DFT results

formula & symmetry & system & method & plasma frequency ωp of the free electrons [eV] \\
\hline
Na4Sn2P2Cl3 & No. 166 & - & r2SCAN, from the optical spectrum & 1.51 \\
LuNi2O4 & No. 227 & - & r2SCAN, from the optical spectrum & 1.64 \\
Be12SiB6 & Cm & - & r2SCAN, from the optical spectrum & 5.10 \\
Sr2VMoO6 & No. 123 & - & r2SCAN, from the optical spectrum & 3.73 \\
cubic perovskite KBiO3 & - & wavelength: 633, thickness: 10 & r2SCAN, from the optical spectrum & 2.52 \\
Cu11Zn3GeS15 & No. 157 & - & r2SCAN, from the optical spectrum & 2.40 \\
SrLa3Te4 & No. 221 & - & r2SCAN, from the optical spectrum & 4.22 \\
Cu37Ga9Si6 & No. 160 & - & r2SCAN, from the optical spectrum & 3.33 \\
Na5Cd12In12 & No. 187 & - & r2SCAN, from the optical spectrum & 5.35 \\
Sc7O2N5 & Immm & - & r2SCAN, from the optical spectrum & 4.80 \\
Sc2Hf5N8 & No. 139 & wavelength: 633, thickness: 10 & PBEsol, from the optical spectrum & 5.08 \\
CoCu6Ga3 & No. 123 & - & r2SCAN, from the optical spectrum & 7.08 \\
KMo3S3 & No. 176 & - & r2SCAN, from the optical spectrum & 1.83 \\
Ca5Ni2In & I4/mcm & - & r2SCAN, from the optical spectrum & 1.97 \\
NaSc3O3N & No. 221 & - & r2SCAN, from the optical spectrum & 4.31 \\
Ca4TlPb3 & No. 139 & - & r2SCAN, from the optical spectrum & 4.99 \\